crystal  system  theory  remark  result
Si–Si cleavage step in silicon wet etching by aqueous OH⁻ with N(CH₃)₄⁺ (cluster model SiH(SiH₃)₂-SiH₃)  3 further explicit waters, etchant at 1 mol/L, its parts already together, associative path  ωB97M-V/SMD//B3LYP-D4  this method missed its lab check  Gibbs energy of the reactant complex relative to the separated reactants (25 °C) 27.4 kJ/mol; Gibbs energy of the first transition state relative to the separated reactants (Si-O forms, 25 °C) 46.1 kJ/mol; Gibbs energy of the first intermediate relative to the separated reactants (adduct, 25 °C) 28.4 kJ/mol; Gibbs energy of the second transition state relative to the separated reactants (Si-Si breaks, 25 °C) 52.0 kJ/mol; Gibbs energy of the second intermediate relative to the separated reactants (with the bond broken and a new group on the center, 25 °C) 38.7 kJ/mol; Gibbs energy of the product complex relative to the separated reactants (25 °C) -60.8 kJ/mol
silicon–oxygen bond rupture by HF₂⁻ together with NH₄⁺ in water for the Si(CH₃)(OH)₂–OSiH₃ cluster representing a low-k organosilicate  3 further explicit waters, etchant at 1 mol/L, its parts already together, associative path  PBE0-D3(BJ)/SMD//B3LYP-D4  this method missed its lab check  Gibbs energy of the reactant complex relative to the separated reactants (25 °C) 12.8 kJ/mol; Gibbs energy of the first transition state relative to the separated reactants (Si-F forms, 25 °C) 70.1 kJ/mol; Gibbs energy of the intermediate relative to the separated reactants (adduct, 25 °C) 50.6 kJ/mol; Gibbs energy of the second transition state relative to the separated reactants (Si-O breaks and H transfer, 25 °C) 64.0 kJ/mol; Gibbs energy of the product complex relative to the separated reactants (25 °C) 3.7 kJ/mol
Si–N bond scission in Si(CH₂SiH₃)(OH)₂-NHSiH₃, a molecular model of SiCN, via acidic hydrolysis with H₃O⁺ in water  3 further explicit waters, etchant at 1 mol/L, associative path  LC-ωPBE-D3(BJ)/SMD//B3LYP-D4  this method missed its lab check  Gibbs energy of the reactant complex relative to the separated reactants (25 °C) 24.3 kJ/mol; Gibbs energy of the first transition state relative to the separated reactants (Si-O forms, 25 °C) 43.1 kJ/mol; Gibbs energy of the intermediate relative to the separated reactants (adduct, 25 °C) 31.1 kJ/mol; Gibbs energy of the second transition state relative to the separated reactants (Si-N breaks and H transfer, 25 °C) 45.5 kJ/mol; Gibbs energy of the product complex relative to the separated reactants (25 °C) -23.4 kJ/mol
reaction of the OH⁻ anion with Sn(OH)₃–OSn(OH)₃ (model compound for SnO₂) that cleaves the Sn–O linkage in water  3 further explicit waters, etchant at 1 mol/L, hydrolysis  r2SCAN-D4/SMD//B3LYP-D4  this method missed its lab check; includes the metal's uptake of water; the metal may hold too few waters; forms with a further bridge, which can be much lower, were left out  Gibbs energy of the reactant complex relative to the separated reactants (25 °C) -136.8 kJ/mol; Gibbs energy of the transition state relative to the separated reactants (Sn-O breaks, 25 °C) -96.1 kJ/mol; Gibbs energy of the product complex relative to the separated reactants (25 °C) -104.0 kJ/mol
aqueous-phase reaction of F⁻ with SiF₃-SiH₃ (Si cluster model) that breaks the Si-Si bond  3 further explicit waters, etchant at 1 mol/L, associative path  LC-ωPBE-D3(BJ)/SMD//B3LYP-D4  this method missed its lab check  Gibbs energy of the reactant complex relative to the separated reactants (25 °C) 47.0 kJ/mol; Gibbs energy of the first intermediate relative to the separated reactants (adduct, 25 °C) -17.1 kJ/mol; Gibbs energy of the second transition state relative to the separated reactants (Si-O forms, 25 °C) 4.6 kJ/mol; Gibbs energy of the second intermediate relative to the separated reactants (adduct, 25 °C) -2.4 kJ/mol; Gibbs energy of the third transition state relative to the separated reactants (Si-Si breaks and 2 H transfers, 25 °C) 74.3 kJ/mol; Gibbs energy of the product complex relative to the separated reactants (25 °C) -123.6 kJ/mol
the aqueous cleavage of the Si-N bond of Si(OH)3-NHSiF3 (a cluster model of silicon nitride) by HF with H3O⁺  3 further explicit waters, etchant at 1 mol/L, its parts already together, associative path  ωB97M-V/SMD//B3LYP-D4  this method missed its lab check  Gibbs energy of the reactant complex relative to the separated reactants (25 °C) 26.3 kJ/mol; Gibbs energy of the first transition state relative to the separated reactants (Si-F forms and H transfer, 25 °C) 52.9 kJ/mol; Gibbs energy of the first intermediate relative to the separated reactants (adduct, 25 °C) 32.4 kJ/mol; Gibbs energy of the second intermediate relative to the separated reactants (adduct, 25 °C) 4.1 kJ/mol; Gibbs energy of the third transition state relative to the separated reactants (H transfer, 25 °C) 37.5 kJ/mol; Gibbs energy of the third intermediate relative to the separated reactants (adduct, 25 °C) 11.3 kJ/mol
reaction of the OH⁻ anion with Si(OH)₃–OSi(OH)₃ (model compound for SiO₂) that cleaves the Si–O linkage in water  4 further explicit waters, etchant at 1 mol/L, associative path  PBE0-D3(BJ)/SMD//B3LYP-D4  this method missed its lab check  Gibbs energy of the reactant complex relative to the separated reactants (25 °C) -40.8 kJ/mol; Gibbs energy of the first transition state relative to the separated reactants (Si-O forms and 2 H transfers, 25 °C) 25.5 kJ/mol; Gibbs energy of the intermediate relative to the separated reactants (adduct, 25 °C) 3.2 kJ/mol; Gibbs energy of the second transition state relative to the separated reactants (Si-O breaks, 25 °C) 22.6 kJ/mol; Gibbs energy of the product complex relative to the separated reactants (25 °C) -21.1 kJ/mol
the aqueous cleavage of the Ge-O bond of GeH2(GeH3)-OH (a cluster model of germanium) by HCl  3 further explicit waters, etchant at 1 mol/L, its parts already together, associative path  r2SCAN-D4/SMD//B3LYP-D4  this method missed its lab check  Gibbs energy of the reactant complex relative to the separated reactants (25 °C) 12.4 kJ/mol; Gibbs energy of the first transition state relative to the separated reactants (Ge-Cl forms and 2 H transfers, 25 °C) 24.2 kJ/mol; Gibbs energy of the intermediate relative to the separated reactants (adduct, 25 °C) 2.6 kJ/mol; Gibbs energy of the product complex relative to the separated reactants (25 °C) 3.7 kJ/mol
aqueous oxidation of the Si-Si bond of Si(AsH2)(SiH3)(OH)-SiH3 (a cluster model of silicon with arsenic) by H2O2  3 further explicit waters, etchant at 1 mol/L, multistep oxidation  ωB97M-V/C-PCM//B3LYP-D4  this method missed its lab check  Gibbs energy of the reactant complex relative to the separated reactants (25 °C) 29.0 kJ/mol; Gibbs energy of the intermediate relative to the separated reactants (adduct, 25 °C) 81.7 kJ/mol; Gibbs energy of the second transition state relative to the separated reactants (Si-O forms, Si-Si breaks, O-O breaks and H transfer, 25 °C) 110.6 kJ/mol; Gibbs energy of the product complex relative to the separated reactants (25 °C) -504.6 kJ/mol
Ge–Si oxidation by H₂O₂(aq) in SiGe modeled as the Ge(SiH₃)(OH)₂-SiH₃ cluster  no further explicit waters, etchant at 1 mol/L, one-step oxidation  LC-ωPBE-D3(BJ)/SMD//B3LYP-D4  this method missed its lab check  Gibbs energy of the reactant complex relative to the separated reactants (25 °C) 22.5 kJ/mol; Gibbs energy of the transition state relative to the separated reactants (Ge-O forms, Si-O forms, Ge-Si breaks, O-O breaks and H transfer, 25 °C) 188.1 kJ/mol; Gibbs energy of the product complex relative to the separated reactants (25 °C) -440.4 kJ/mol
aqueous cleavage of the Si-B bond of SiH2(OH)-BH3⁻ (a cluster model of boron-doped silicon) by HF  3 further explicit waters, etchant at 1 mol/L, direct path with no adduct  r2SCAN-D4/SMD//B3LYP-D4  this method missed its lab check  Gibbs energy of the reactant complex relative to the separated reactants (25 °C) 14.3 kJ/mol; Gibbs energy of the first transition state relative to the separated reactants (H transfer, 25 °C) 64.7 kJ/mol; Gibbs energy of the intermediate relative to the separated reactants (with the bond whole, 25 °C) 14.1 kJ/mol; Gibbs energy of the product complex relative to the separated reactants (25 °C) -90.0 kJ/mol
the aqueous oxidation of the Si-H bond of Si(OH)-H on an edge of a ten-atom cage cut from silicon and capped with H, as on a (100) face (a cluster model of silicon) by HO2⁻  3 further explicit waters, etchant at 1 mol/L, multistep oxidation  r2SCAN-D4/SMD//B3LYP-D4  this method missed its lab check  Gibbs energy of the reactant complex relative to the separated reactants (25 °C) -19.6 kJ/mol; Gibbs energy of the first transition state relative to the separated reactants (Si-O forms, 25 °C) 19.7 kJ/mol; Gibbs energy of the intermediate relative to the separated reactants (adduct, 25 °C) -4.4 kJ/mol; Gibbs energy of the second transition state relative to the separated reactants (H-O forms, Si-H breaks, O-O breaks and H transfer, 25 °C) 2.0 kJ/mol; Gibbs energy of the product complex relative to the separated reactants (25 °C) -451.3 kJ/mol
GeH(SiH₃)₂–SiH₃ + H2O (aqueous Ge–Si cleavage, SiGe cluster model)  3 further explicit waters, in pure water, direct path with no adduct  LC-ωPBE-D3(BJ)/SMD//B3LYP-D4  this method missed its lab check  Gibbs energy of the reactant complex relative to the separated reactants (25 °C) 20.4 kJ/mol; Gibbs energy of the transition state relative to the separated reactants (Ge-O forms, Ge-Si breaks and 4 H transfers, 25 °C) 205.8 kJ/mol; Gibbs energy of the product complex relative to the separated reactants (25 °C) 38.8 kJ/mol
aqueous reaction of HF with Ge(OH)₃-NHGe(OH)₃ (a model cluster for the oxidised surface of germanium nitride) that breaks the Ge–N bond  3 further explicit waters, etchant at 1 mol/L, associative path  ωB97M-V/C-PCM//B3LYP-D4  this method missed its lab check  Gibbs energy of the reactant complex relative to the separated reactants (25 °C) 36.7 kJ/mol; Gibbs energy of the first transition state relative to the separated reactants (Ge-F forms and H transfer, 25 °C) 26.9 kJ/mol; Gibbs energy of the first intermediate relative to the separated reactants (adduct, 25 °C) 18.9 kJ/mol; Gibbs energy of the second transition state relative to the separated reactants (H transfer, 25 °C) 29.0 kJ/mol; Gibbs energy of the second intermediate relative to the separated reactants (adduct, 25 °C) -23.1 kJ/mol; Gibbs energy of the third transition state relative to the separated reactants (Ge-N breaks, 25 °C) -2.8 kJ/mol
HF attack on cluster-modeled low-k organosilicate (SiF₃-CH₃) in water with Si-C bond rupture  4 further explicit waters, etchant at 1 mol/L, associative path  LC-ωPBE-D3(BJ)/SMD//B3LYP-D4  this method missed its lab check  Gibbs energy of the reactant complex relative to the separated reactants (25 °C) 32.6 kJ/mol; Gibbs energy of the first transition state relative to the separated reactants (Si-F forms and H transfer, 25 °C) 44.7 kJ/mol; Gibbs energy of the intermediate relative to the separated reactants (adduct, 25 °C) 25.6 kJ/mol; Gibbs energy of the second transition state relative to the separated reactants (Si-O forms, Si-C breaks and 2 H transfers, 25 °C) 142.6 kJ/mol; Gibbs energy of the product complex relative to the separated reactants (25 °C) -74.8 kJ/mol
aqueous oxidation of the Si-Si bond of SiH(GeH3)(SiH3)-SiH3 (a cluster model of SiGe) by HO2⁻  3 further explicit waters, etchant at 1 mol/L, multistep oxidation  ωB97M-V/C-PCM//B3LYP-D4  this method missed its lab check  Gibbs energy of the reactant complex relative to the separated reactants (25 °C) 26.6 kJ/mol; Gibbs energy of the intermediate relative to the separated reactants (with the bond whole, 25 °C) 13.4 kJ/mol; Gibbs energy of the second transition state relative to the separated reactants (Si-O forms, Si-Si breaks and O-O breaks, 25 °C) 40.3 kJ/mol; Gibbs energy of the product complex relative to the separated reactants (25 °C) -484.4 kJ/mol
the aqueous oxidation of the Si-Si bond of SiF-Si across the dimer of a nine-atom cage cut from Si(100) and capped with H (a cluster model of silicon) by peracetic acid  3 further explicit waters, etchant at 1 mol/L, multistep oxidation  ωB97M-V/SMD//B3LYP-D4  this method missed its lab check  Gibbs energy of the reactant complex relative to the separated reactants (25 °C) 22.0 kJ/mol; Gibbs energy of the first transition state relative to the separated reactants (Si-O forms and H transfer, 25 °C) 65.3 kJ/mol; Gibbs energy of the intermediate relative to the separated reactants (adduct, 25 °C) 64.0 kJ/mol; Gibbs energy of the second transition state relative to the separated reactants (Si-O forms, Si-Si breaks, O-O breaks and 2 H transfers, 25 °C) 69.9 kJ/mol; Gibbs energy of the product complex relative to the separated reactants (25 °C) -491.5 kJ/mol
the aqueous cleavage of the Al-O bond of Al(OH)2(H2O)-OSi(OH)3 (a cluster model of a silicate of Al) by H2O2 (keeping its O-O bond)  3 further explicit waters, etchant at 1 mol/L, a path on which the metal first binds the new group  PBE0-D3(BJ)/SMD//B3LYP-D4  this method missed its lab check; includes the metal's uptake of water; the metal may hold too few waters; forms with a further bridge, which can be much lower, were left out  Gibbs energy of the reactant complex relative to the separated reactants (25 °C) -18.7 kJ/mol; Gibbs energy of the first transition state relative to the separated reactants (Al-O forms, 25 °C) -1.8 kJ/mol; Gibbs energy of the first intermediate relative to the separated reactants (with the bond whole and a new group other than water on the metal, 25 °C) 1.1 kJ/mol; Gibbs energy of the second transition state relative to the separated reactants (H transfer, 25 °C) 4.6 kJ/mol; Gibbs energy of the second intermediate relative to the separated reactants (with the bond whole and a new group other than water on the metal, 25 °C) 4.5 kJ/mol; Gibbs energy of the third transition state relative to the separated reactants (H transfer, 25 °C) 33.7 kJ/mol
the aqueous cleavage of the Si-N bond of Si(NHSiH3)2F-NHSiH3 (a cluster model of silicon nitride) by water (helped by NH4⁺)  3 further explicit waters, etchant at 1 mol/L, associative path  ωB97M-V/C-PCM//B3LYP-D4  this method missed its lab check  Gibbs energy of the reactant complex relative to the separated reactants (25 °C) 35.3 kJ/mol; Gibbs energy of the first transition state relative to the separated reactants (Si-O forms, 25 °C) 68.9 kJ/mol; Gibbs energy of the first intermediate relative to the separated reactants (adduct, 25 °C) 56.1 kJ/mol; Gibbs energy of the second intermediate relative to the separated reactants (adduct, 25 °C) 83.1 kJ/mol; Gibbs energy of the third intermediate relative to the separated reactants (adduct, 25 °C) 83.2 kJ/mol; Gibbs energy of the fourth intermediate relative to the separated reactants (adduct, 25 °C) 23.9 kJ/mol
the aqueous cleavage of the Ge-Si bond of Ge(OH)2F-SiH3 (a cluster model of SiGe) by F⁻  3 further explicit waters, etchant at 1 mol/L, associative path  ωB97M-V/SMD//B3LYP-D4  this method missed its lab check  Gibbs energy of the reactant complex relative to the separated reactants (25 °C) 22.5 kJ/mol; Gibbs energy of the first intermediate relative to the separated reactants (adduct, 25 °C) 3.9 kJ/mol; Gibbs energy of the second transition state relative to the separated reactants (Ge-Si breaks, 25 °C) 155.6 kJ/mol; Gibbs energy of the second intermediate relative to the separated reactants (with the bond broken and a new group on the center, 25 °C) 150.0 kJ/mol; Gibbs energy of the product complex relative to the separated reactants (25 °C) -27.9 kJ/mol
aqueous reaction Si(NH₂)₂F-NHSiH₃ + HF₂⁻ (Si–N scission, SiN_x cluster model)  6 further explicit waters, etchant at 1 mol/L, associative path  ωB97M-V/SMD//B3LYP-D4  this method missed its lab check  Gibbs energy of the reactant complex relative to the separated reactants (25 °C) 28.7 kJ/mol; Gibbs energy of the first transition state relative to the separated reactants (Si-F forms, 25 °C) 40.3 kJ/mol; Gibbs energy of the first intermediate relative to the separated reactants (adduct, 25 °C) -29.4 kJ/mol; Gibbs energy of the second intermediate relative to the separated reactants (adduct, 25 °C) 18.1 kJ/mol; Gibbs energy of the third transition state relative to the separated reactants (H transfer, 25 °C) 28.2 kJ/mol; Gibbs energy of the third intermediate relative to the separated reactants (adduct, 25 °C) 0.9 kJ/mol
the aqueous cleavage of the Si-N bond of Si(OH)2-NH in the ring Si(OH)2NH(SiH2NH) (a cluster model of silicon nitride) by acid hydrolysis with H3O⁺  3 further explicit waters, etchant at 1 mol/L, associative path  ωB97M-V/C-PCM//B3LYP-D4  this method missed its lab check  Gibbs energy of the reactant complex relative to the separated reactants (25 °C) -9.1 kJ/mol; Gibbs energy of the first transition state relative to the separated reactants (Si-O forms, 25 °C) -0.3 kJ/mol; Gibbs energy of the first intermediate relative to the separated reactants (adduct, 25 °C) -33.6 kJ/mol; Gibbs energy of the second intermediate relative to the separated reactants (adduct, 25 °C) -32.1 kJ/mol; Gibbs energy of the product complex relative to the separated reactants (25 °C) -120.1 kJ/mol
aqueous cleavage of the In-N bond of [In(OH)3-NH2]⁻ (a cluster model of InN in an alkali) by F⁻  3 further explicit waters, etchant at 1 mol/L, a path on which the metal first binds the new group  DLPNO-CCSD(T)/CBS//B3LYP-D4 plus ωB97M-V/SMD solvation  this method missed its lab check; continuum solvation is poor at so high a charge; includes the metal's uptake of water; the metal may hold too few waters  Gibbs energy of the reactant complex relative to the separated reactants (25 °C) -11.4 kJ/mol; Gibbs energy of the first transition state relative to the separated reactants (In-F forms, 25 °C) 7.7 kJ/mol; Gibbs energy of the intermediate relative to the separated reactants (with the bond whole and a new group other than water on the metal, 25 °C) -13.7 kJ/mol; Gibbs energy of the second transition state relative to the separated reactants (In-N breaks, 25 °C) 12.0 kJ/mol; Gibbs energy of the product complex relative to the separated reactants (25 °C) -4.2 kJ/mol
the aqueous cleavage of the Si-N bond of Si(OSiH3)2(OH)-NHSiH3 (a cluster model of silicon oxynitride) by HF  3 further explicit waters, etchant at 1 mol/L, associative path  r2SCAN-D4/SMD//B3LYP-D4  this method missed its lab check  Gibbs energy of the reactant complex relative to the separated reactants (25 °C) 21.6 kJ/mol; Gibbs energy of the first transition state relative to the separated reactants (Si-F forms and H transfer, 25 °C) 47.9 kJ/mol; Gibbs energy of the first intermediate relative to the separated reactants (adduct, 25 °C) 39.0 kJ/mol; Gibbs energy of the second intermediate relative to the separated reactants (adduct, 25 °C) -1.0 kJ/mol; Gibbs energy of the third transition state relative to the separated reactants (Si-N breaks, 25 °C) 0.4 kJ/mol; Gibbs energy of the product complex relative to the separated reactants (25 °C) -24.7 kJ/mol